Simulation summary

Task: estimate the DFT-r2SCAN result for Mo3 Ta1 (#166).
Answer: N(E) within ~0.2 eV of E_F 0.423 states/eV per atom and avg. Fermi velocity v_F 7.758 10⁵ m/s

Task: estimate the DFT-PBEsol result for F3 Li1 Ta1 (#194) (-2.4% [1-100] uniaxial strain, lateral dimensions fixed).
Answer: N(E) within ~0.2 eV of E_F 0.869 states/eV per atom, energy difference ΔE with respect to the unstrained lattice 1.595 meV per atom and uniaxial tensile stress (negative in compression) -1.284 GPa

Task: estimate the DFT-PBEsol result for Bi1 Br1 Hg1 Zn1 (#156) (lattice fixed to that of HgZnBiI).
Answer: N(E) within ~0.2 eV of E_F 0.214 states/eV per atom and avg. Fermi velocity v_F 3.338 10⁵ m/s

Q: What does PW91 give for Al3 C3 In1 (#187)?
A: The N(E) within ~0.2 eV of E_F is 0.252 states/eV per atom.

Task: estimate the DFT-PBEsol result for antiperovskite NiFe3N (remark: doubtful).
Answer: N(E) within ~0.2 eV of E_F 1.123 states/eV per atom

Task: estimate the optB88-vdW result for Cr1 Mo1 N2 (#194) (under biaxial strain of +1.2% in the (0001) plane).
Answer: N(E) within ~0.2 eV of E_F 0.689 states/eV per atom, energy difference ΔE with respect to the unstrained lattice 4.589 meV per atom and mean biaxial stress (tension positive) 7.303 GPa

Q: What does revPBE give for Li1 Se2 Ti1 (#164) (lattice fixed to that of LiTiS2)?
A: The N(E) within ~0.2 eV of E_F is 0.436 states/eV per atom and the avg. Fermi velocity v_F is 4.459 10⁵ m/s.

Task: estimate the DFT-PBEsol result for Zr6CoAl2 (P-62m) (+1.5% uniaxial strain along [11-20]) (remark: doubtful: the k-mesh, or the interpolation on it, may be too coarse).
Answer: N(E) within ~0.2 eV of E_F 1.146 states/eV per atom

Task: estimate the DFT-PBE result for Sb2Al3As5 (R3m).
Answer: N(E) within ~0.2 eV of E_F 0.312 states/eV per atom

Q: What does DFT-PBE give for NbZr2CN2 (Immm)?
A: The N(E) within ~0.2 eV of E_F is 0.348 states/eV per atom.

Task: estimate the DFT-PBE result for C2 Ge2 Hf1 Si3 (#156) (lattice fixed to that of PbSi3C2Ge2).
Answer: N(E) within ~0.2 eV of E_F 0.353 states/eV per atom

Task: estimate the WC result for gamma-VH2.
Answer: N(E) within ~0.2 eV of E_F 0.457 states/eV per atom, avg. Fermi velocity v_F 3.528 10⁵ m/s, VRH shear modulus G 100.6 GPa, Young's modulus (Voigt–Reuss–Hill average) 257.4 GPa, elastic tensor component C11 317.6 GPa and elastic tensor component C12 133.1 GPa

Task: estimate the DFT-PBE result for LiTiO2 (R3m).
Answer: N(E) within ~0.2 eV of E_F 0.403 states/eV per atom and avg. Fermi velocity v_F 3.770 10⁵ m/s

Q: What does DFT (LDA) give for La3 Pb1 (#221)?
A: The N(E) within ~0.2 eV of E_F is 1.321 states/eV per atom.

Q: What does optB88-vdW give for LaB6 (Pm-3m) (+1.5% uniaxial strain along [001], other dimensions held)?
A: The N(E) within ~0.2 eV of E_F is 0.123 states/eV per atom, the energy difference ΔE with respect to the unstrained lattice is 3.239 meV per atom and the uniaxial tensile stress (negative in compression) is 6.615 GPa.

Q: What does DFT-PBEsol give for Al5 Co2 Cu2 Ni1 (#99) (under biaxial strain of -1.5% in the (001) plane)?
A: The N(E) within ~0.2 eV of E_F is 0.356 states/eV per atom, the maximum spin magnetic moment on a single atom is 0.375 μ_B, the energy difference ΔE with respect to the unstrained lattice is 3.175 meV per atom and the mean biaxial stress (tension positive) is -3.261 GPa.

Task: estimate the DFT-r2SCAN result for L12 ScGa3 (Pm-3m).
Answer: N(E) within ~0.2 eV of E_F 0.397 states/eV per atom, avg. Fermi velocity v_F 7.135 10⁵ m/s, VRH shear modulus G 42.02 GPa, Young's modulus (Voigt–Reuss–Hill average) 107.6 GPa, elastic tensor component C11 146.2 GPa and elastic tensor component C12 49.67 GPa

Task: estimate the DFT-r2SCAN result for ReRu (Pm-3m).
Answer: N(E) within ~0.2 eV of E_F 1.299 states/eV per atom, avg. Fermi velocity v_F 5.033 10⁵ m/s, near-E_F spin polarization 14.48 % and maximum spin magnetic moment on a single atom 0.781 μ_B

Experimentally, Ni (Fm-3m) has an ordered moment of 0.6 μB (fcc, for Ni, 0 K, neutron diffraction).
Task: estimate the SCAN result for γ-Ni.
Answer: N(E) within ~0.2 eV of E_F 1.123 states/eV per atom, avg. Fermi velocity v_F 3.811 10⁵ m/s, near-E_F spin polarization -75.45 % and maximum spin magnetic moment on a single atom 0.844 μ_B

Task: estimate the DFT-PBE result for Mn2 Nb2 Sc1 Ta1 (#44).
Answer: N(E) within ~0.2 eV of E_F 0.728 states/eV per atom

Q: What does DFT-PBE give for NaAlNb2O6 (P4/mmm)?
A: The N(E) within ~0.2 eV of E_F is 0.175 states/eV per atom.

Q: What does DFT-r2SCAN give for cubic Laves phase YAl2 (under biaxial strain of -1% in the (001) plane)?
A: The N(E) within ~0.2 eV of E_F is 0.528 states/eV per atom.

Task: estimate the DFT-PBEsol result for orthorhombic PtSi (#62) (uniaxial strain ε = +1.5% along [100]).
Answer: N(E) within ~0.2 eV of E_F 0.239 states/eV per atom, energy difference ΔE with respect to the unstrained lattice 2.201 meV per atom and uniaxial tensile stress (negative in compression) 2.965 GPa

Task: estimate the MS2 result for B2 AlRu (#221).
Answer: N(E) within ~0.2 eV of E_F 0.779 states/eV per atom and avg. Fermi velocity v_F 5.608 10⁵ m/s

Q: What does DFT (LDA) give for As2 Sn3 (#224) (lattice fixed to that of Zn3As2)?
A: The N(E) within ~0.2 eV of E_F is 0.305 states/eV per atom.

Task: estimate the DFT-PBEsol result for Al3 As2 Ga1 N2 (#160).
Answer: N(E) within ~0.2 eV of E_F 0.165 states/eV per atom

Task: estimate the DFT-PBEsol result for Au1 Pd1 Sn8 (#21) (under biaxial strain of +0.8% in the (010) plane).
Answer: N(E) within ~0.2 eV of E_F 0.379 states/eV per atom and mean biaxial stress (tension positive) 0.815 GPa

Q: What does DFT-PBE give for Al4 Cu3 Pt1 (#123) (under biaxial strain of +1.5% in the (001) plane)?
A: The N(E) within ~0.2 eV of E_F is 0.260 states/eV per atom.

Task: estimate the DFT-PBE result for TiMoN2 (R-3m).
Answer: N(E) within ~0.2 eV of E_F 0.556 states/eV per atom and avg. Fermi velocity v_F 5.301 10⁵ m/s

Q: What does DFT-PBEsol give for Co1 Mn1 Pt1 Ru1 (#99) (lattice fixed to that of MnFePtCo)?
A: The N(E) within ~0.2 eV of E_F is 1.276 states/eV per atom, the avg. Fermi velocity v_F is 2.194 10⁵ m/s, the near-E_F spin polarization is -8.17 % and the maximum spin magnetic moment on a single atom is 3.193 μ_B.

Q: What does DFT-PBEsol give for Mn1 O6 Sr2 Zr1 (#123) (remark: not the ground state; doubtful)?
A: The N(E) within ~0.2 eV of E_F is 0.217 states/eV per atom and the near-E_F spin polarization is 80.06 %.

Task: estimate the DFT (LDA) result for Mo1 N5 Ti4 (#187) (lattice fixed to that of W4MoN5).
Answer: N(E) within ~0.2 eV of E_F 0.782 states/eV per atom